Simulation summary

We ran SevenNet-l3i5+D3(BJ) (machine-learned potential) on the point defect Y_Sc⁰ in orthorhombic Y3Sc4InN8 in Pmmm, No. 47 (32-atom cell, chemical potentials of the pure elements) and found that its formation energy is 0.3 eV.
When the point defect V_Mg⁰ in rhombohedral MgSi2 in R-3m, No. 166 (Mg-rich limit, 48-atom supercell) is calculated with MACE-MPA-0 (machine-learned potential), the formation energy is 0.7 eV.
When the point defect V_Si⁰ (site 1 of 4) in trigonal TaSi4C5 in P3m1, No. 156 (40-atom cell, chemical potentials of the pure elements) is calculated with PBE (remark: doubtful: it includes the strain energy of another functional's geometry), the formation energy is 6.4 eV.
We ran MACE-MPA-0 (machine-learned potential) on a neutral Co vacancy in CoAl2 in P-3m1 (27-atom cell, Al-rich) and found that its formation energy is 0.6 eV.
We ran PBE+D3(BJ) on a neutral Se-on-Mo antisite (site 1 of 4) in Mo4SSe7 in Pm (24-atom cell, from the pure elements) and found that its formation energy is 5.3 eV.
When the point defect N_i⁰ in B1 hafnium mononitride (Hf-rich limit, 32-atom supercell) is calculated with LDA (remark: doubtful: it includes the strain energy of another functional's geometry), the formation energy is 6.8 eV.
When the point defect V_Si⁰ (site 10 of 13) in monoclinic Ge3Si13 in Pm, No. 6 (Si-rich limit, 32-atom supercell) is calculated with LDA (remark: doubtful: it includes the strain energy of another functional's geometry), the formation energy is 3.4 eV.
We ran PBEsol on the point defect V_Ti⁰ (site 3 of 4) in monoclinic Ti3CN2 in C2/m, No. 12 (36-atom cell, chemical potentials of the pure elements) and found that its formation energy is 5.7 eV.